Calculated properties

Si3PH9 [P21/c] / r²SCAN+rVV10 shifted to the HSE06 gap / 589 nm refractive index for polarization 33° off the c-axis: 1.82 / refractive index along the b axis at 589 nm: 1.87 / real part of the refractive index at 589 nm with the electric field 36° off the a axis: 1.88
RbLiHfSe3 [Cmcm] / r²SCAN+rVV10 shifted to the HSE06 gap / refractive index at 589 nm for light polarized along a: 3.25 / refractive index along the b axis at 589 nm: 2.55 / c-axis refractive index at 589 nm: 2.94